crystal & symmetry & system & theory & remark & result & experiment \\
\hline
strontium calcium titanium oxide (Sr₃CaTi₄O₁₂) & C2 & - & DFT-r2SCAN & - & volume 12 Å³ per atom & - \\
Mn-Os compound MnOs & P6̄m2 & j: 0.9, double counting: fixed, bands: r2scan, kelvin: 600 & r²SCAN+DMFT at 600 K with J = 0.9 eV and a fixed double counting & - & magnetic ions' share of the states at the poorer edge of the gap by DMFT, taken as 0 if there is no gap or a wide band sets it 0.00 % & - \\
zinc manganese sulfide (Zn₃MnS₄) & I4̄2m & (001) face & r²SCAN+rVV10 & - & surface energy 0.9 J/m² & - \\
niobium vanadium oxide (NbV₂O₆) & P1 & - & r²SCAN+U & - & net magnetic moment 0.0 μB per atom & - \\
As₂TeSe₂ & C2/m & - & G0W0@r²SCAN (with r²SCAN's spin-orbit coupling added) & - & calculated least direct gap by G0W0 with spin-orbit coupling 0.83 eV; calculated excess of the least direct gap over the band gap by G0W0 with spin-orbit coupling 0.10 eV & - \\
ε-Hf₃N₂(011̄5) surface & - & - & DFT-r2SCAN & - & work function 3.3 eV & - \\
barium zinc cobalt fluoride (BaZnCoF₇) & P2₁/c & - & r²SCAN+U & - & largest atomic moment 3.11 μB; magnetisation 0.00 T; lead of parallel spins over the best other order -2 meV per magnetic atom & - \\
Nb-Mn-Fe compound Nb₂MnFe₃ & P6₃/mmc & - & DFT-r2SCAN & - & formation energy 0.0 eV per atom & - \\
rocksalt-derived Mg₂NbN₃ & C2/m & - & AFQMC on cohesion (against r²SCAN) & - & correction by AFQMC to the cohesive energy 0.07 eV per atom & - \\
strontium nickel copper phosphide (Sr₃Ni₂Cu₄P₆) & Immm & - & DFT-r2SCAN & - & volume 17 Å³ per atom & - \\
In₂AlAsS₃ & Cm & - & r²SCAN+rVV10 & - & shear modulus 17 GPa; Young's modulus 45 GPa & - \\
arsenopyrite-type RuSbTe & - & - & the RPA on a reaction (on r²SCAN's orbitals) & - & energy to give off solid Sb by the RPA 0.52 eV per Sb atom & - \\
Nb-Ni-Al compound NbNiAl & Imma & (013) face & DFT-r2SCAN & - & work function 4.2 eV & - \\
lithium holmium sulfide (Li₃Ho₅S₈) & I4/mmm & - & DFT-r2SCAN & - & bulk modulus 80 GPa & - \\
Ti-Mn-Ru compound Ti₄MnRu₃ & P4/mmm & no spin & DFT-r2SCAN & - & calculated band gap 0.0 eV & - \\
orthorhombic bismuth chromite & - & - & DFT-HSE06 & - & net magnetic moment 0.0 μB per atom & BiCrO3 (C2/c): saturation moment per atom = 0.01 μB (in a saturating field, approximate weak net moment of antiferromagnet, below 120 K) \\
BiIn3Te2 & I4/mmm & - & r²SCAN+rVV10 & - & net magnetic moment 0.0 μB per atom & - \\
AgAsO₃ & C2/m & - & DFT-r2SCAN & - & formation energy -1.0 eV per atom & - \\
hafnium manganese germanide (HfMnGe) & P6̄2m & - & the RPA on a reaction (on r²SCAN's orbitals) & - & energy given off on taking up N2 by the RPA 4.38 eV per molecule & - \\
Pr₂SnSi₂S₈ & Cc & - & DFT-r2SCAN & - & shear modulus 15 GPa; Young's modulus 40 GPa & - \\
ScTiP & P4/nmm & no spin & DFT-r2SCAN & - & volume 17 Å³ per atom & - \\
Mn2FeGa3 & P4/mmm & (100) surface & DFT-r2SCAN & - & surface energy 1.5 J/m² & - \\
monoclinic GaAlO3 & C2/m & - & AFQMC on the volume (against r²SCAN) & - & correction by AFQMC to the volume 0.6 % & - \\
sodium cadmium vanadium oxide (NaCdVO₄) & Cmcm & - & the RPA on formation and cohesion (on r²SCAN's orbitals) & - & formation energy by the RPA -2.10 eV per atom & - \\
Co-Nb-Ga compound Co₂NbGa & Fm3̄m & j: 0.0, double counting: fixed, bands: pbesol, kelvin: 600 & PBEsol+DMFT at 600 K with J = 0 eV and a fixed double counting, paramagnetic & - & paramagnet's gap by DMFT 0.0 eV; mass enhancement by DMFT 1.44; electronic heat capacity coefficient γ by DMFT, per formula unit 18.7 mJ/(mol K²); paramagnet's largest lasting local moment along one axis by DMFT 0.24 μB; largest instantaneous local moment along one axis by DMFT 1.58 μB & - \\
Ca-Mn-Al compound CaMn₃Al₉ & C2/m & - & DFT-r2SCAN & - & bulk modulus 83 GPa & - \\
silver cadmium indium sulfide (AgCdInS₃) & Cc & - & r²SCAN+rVV10 & - & density 4.86 g/cm³; energy above competing phases 17 meV/atom; cohesive energy 3.35 eV/atom & - \\
Zr-Fe-Co compound ZrFeCo & Imma & - & DFT-r2SCAN & - & formation energy -0.2 eV per atom & - \\
barium copper fluoride (Ba₂CuF₆) & Cmce & - & r²SCAN+U & - & density 5.51 g/cm³; energy above competing phases -12 meV/atom & - \\
G-phase Ta₆Co₁₆Si₇ & - & - & DFT-r2SCAN & the magnetic order is undecided & net magnetic moment 0.0 μB per atom & - \\
Li₃FeSi₂O₇ & P6₃ & - & DFT-HSE06 & - & calculated least direct gap 4.23 eV & - \\
lithium copper germanide (LiCuGe) & P6̄m2 & (0001) face & DFT-r2SCAN & - & surface energy 0.6 J/m² & - \\